## the reaction Cu(P(CH3)3)(acac)(g) + 2.806 Al(CH3)3(g) → CuAl2(s) + 0.8056 Al(acac)(CH3)2(g) + P(CH3)3(g) + 0.4861 CH2CCHCCH(g) + 7/18 CO(g) + 119/24 CH4(g), acac: acetylacetonate
rev-vdW-DF2 results
remark: this method missed its lab check, putting depositions too far uphill
ΔE_elec of reaction: -2.41 eV
Gibbs free energy change at 200 °C for gaseous reactants and products each at 1 bar: -4.12 eV
Gibbs free energy change at 300 °C for gaseous reactants and products each at 1 bar: -4.46 eV
Gibbs free energy change at 400 °C for gaseous reactants and products each at 1 bar: -4.79 eV

## palladium silicide (Pd2Si) in P-62m, In substitutional on Pd, lowest-energy inequivalent site, rich limits bounded by the elemental phases or spontaneous vacancy formation, competing compounds not considered
DFT-r2SCAN results
remark: not checked against measurements
dissolution energy of In from bulk In (Pd-rich): 1.21 eV
dissolution energy of In from bulk In (Si-rich): 0.18 eV

## gaseous Mn(SiH3)(CO)4, name: tetracarbonyl(silyl)manganese
ωB97M-V without VV10//ωB97X-D3(BJ) results
remark: not checked against measurements
rotationally averaged electronic polarisability in the static limit: 18.1 Å³

## an adlayer of HfCp on Si-terminated HfSi(210) (axes b < c < a), 2.14 nm² cell
rev-vdW-DF2 results
work function at a coverage of 4.2 per nm²: 3.13 eV
Bader net charge per adsorbed species (mean) at 4.2/nm²: 0.29 e
work function at a coverage of 4.7 per nm²: 3.14 eV
Bader net charge per adsorbed species (mean) at 4.7/nm²: 0.25 e

## reaction cyclo[C(CH3)N(CH3)SiHN(CH3)]* → cyclo[C(CH3)N(CH3)SiN(CH3)]* + H* on Ni/Si-terminated NiSi(010) (axes b < a < c)
r2SCAN+rVV10//rev-vdW-DF2 results
remark: not checked against measurements
reaction energy with each species adsorbed separately: 0.13 eV

## amorphous W60Si15C25, melt-quenched
DFT-PBEsol results
remark: a learned potential made the glass
typical Si–Si NN distance: 2.62 Å
typical distance from Si to its nearest C neighbor: 2.81 Å
typical distance from Si to its nearest W neighbor: 2.48 Å
typical C–C NN distance: 2.86 Å
typical distance from C to its nearest W neighbor: 2.07 Å
typical W–W NN distance: 2.70 Å

## O vacancy occupied by a single H atom in amorphous Ga-Sn-Zn-O (Ga:Sn:Zn = 1:2:4)
DD-PBE0 results
remark: a learned potential made the glass; not checked against measurements
std. dev. over sites of the lowest single-hop barrier, H from metal to hydroxyl, charge +1: 0.69 eV
site-to-site standard deviation of the lowest H hopping barrier, metal-to-metal hops, q = +1: 0.84 eV

## niobium carbide (NbC) in Fm-3m, Li diffusion via vacancies, Nb-site substitutional–vacancy pair, vacancy also on the Nb site
RPBE on r2SCAN geometries results
remark: not checked against measurements; the ideal crystal is unstable in this method; may not be converged with the cell's size
vacancy–solute binding energy, positive for attraction: -0.25 eV

## β-Si3N4(10-10) after exchange of 4.5 N/nm² for Br at a Br:N ratio of 3:1, starting from the bare surface, 1.32 nm² supercell
r2SCAN+rVV10 results
remark: a rebuilt layer, which a real surface needn't reach
E_VBM − E_vac for the upper half of the slab: -6.50 eV
lowest empty level of the top half of the slab, measured from vacuum: -2.52 eV

## tantalum nitride (TaN) in P-6m2, isolated 1.3 nm thick (0001) slab, 9 atomic layers thick, Ta-terminated top and bottom, top side covered with 6.7 ordered Cl adatoms per nm², current in the [1-100] direction at 300 K
PBEsol on rescaled r2SCAN geometries results
remark: not checked against measurements; a slightly lower magnetic state may exist; the adsorbed atoms are so close that they probably repel and overlap; for the clean film: functionals differ widely on its moments
ballistic conductance normalised by that of the bare film for the same transport direction: 0.558

## clean Cu(100) surface, Al atom (in C2H6Al; bonded to 2 C, and to 4 Cu of the surface) of the adsorbed product of the step AlMe3 → AlMe2* + Me*, 0.99 nm⁻² coverage
PBEsol ΔSCF on r2SCAN+rVV10 geometries results
remark: not checked against measurements; the product may have lower forms
core-level Al 2p3/2 binding-energy shift (relative to Al bonded to 3 C in gaseous AlMe3, after adding the adsorbate-free surface's work function): -2.24 eV

## TiB2 in P6/mmm, Os migration by the interstitial mechanism
DFT-r2SCAN results
osmium Bader net charge in the minimum-energy state: -1.23 e
μ(Os) in the lowest-energy state: 0 μB
ΔV_rel (ground state): 26.8 Å³
shortest Os-B distance in the lowest-energy state: 1.96 Å
shortest Os-Ti distance in the lowest-energy state: 2.54 Å

## an extra Hf atom in amorphous Ta75Si25, relaxed from the largest voids, mean over sites
DFT-r2SCAN results
remark: a learned potential made the glass
electrons lost by Hf at the lowest-barrier hop's transition state (Bader analysis): 0.86 e
V_Bader(Hf) at the lowest-barrier saddle point: 14.9 Å³
local moment on the Hf atom at the top of the lowest migration barrier: 0 μB
distance between Hf and the closest neighboring atom at the saddle point of the lowest-barrier jump: 2.55 Å

## breaking of the Ge-Si bond in a cluster model of SiGe, GeH2(SiH3)-SiH3, on reaction with F⁻ in the aqueous phase, no added explicit water, 1 mol L⁻¹ etchant, direct reaction path bypassing any adduct
PBE0-D3(BJ)/SMD//B3LYP-D4 results
remark: this method missed its lab check; no saddle was found, so a constrained structure stands in for it; with so few waters the separated reactants lie too high, so the etchant seems too reactive
Gibbs free energy of the transition state (Ge–F formation, Ge–Si cleavage) relative to the separated reactants at 25 °C: 104.0 kJ/mol

## bare Si(111)-(2×2) with adatoms and rest atoms, etch step COF2(g) → COF (on 1 Si) + F (on 1 Si) (COF2 breaking its C-F bond), 1.54 nm² supercell
rev-vdW-DF2//r2SCAN+rVV10 results
remark: not checked against measurements; a barrierless path may exist; a higher saddle may lie on the way; other bonds change too; the path starts from an adduct; the saddle covers only a later part of the step; the saddle covers only part of the step
reverse barrier: 2.57 eV

## H-terminated Ge(100)-(2×1) (one H per dimer atom), etch step (*Ge)2(*GeH)Ge(OCH3) + HCl(g) → (*Ge)2GeCl(OCH3) + *GeH2 (HCl breaking the Ge-Ge dimer bond), cell area 1.28 nm²
transition-state theory on r2SCAN+rVV10 results
remark: this method missed its lab check on barriers; a proton is already shared or passed in the adsorbed state
log10 of the elementary-step rate constant in s⁻¹ from the adsorbed state at T = 25 °C: -11.3
log10 of the elementary-step rate constant in s⁻¹ from the adsorbed state at T = 250 °C: -0.7
log10 of the elementary-step rate constant in s⁻¹ from the adsorbed state at T = 600 °C: 5.0